{"formula": "monoclinic HfO₂", "sg": "P2₁/c", "case": "Co substituting for Hf (CoHf), charge +1, spin 1, about C1 symmetry, nucleus: Hf with 7 O at 2.03 to 2.37 Å, 4.1 Å from the atom with the most spin", "xc": "HSE06 hybrid DFT", "remark": "hardly checked against measurements for such a metal; a lower, rearranged state exists; the ground state is unsure; the isotropic part lacks core polarization", "isotropic ¹⁷⁷Hf hyperfine coupling a [MHz]": -5.78, "axial ¹⁷⁷Hf hyperfine coupling b (A∥ = a + 2b) [MHz]": -0.36}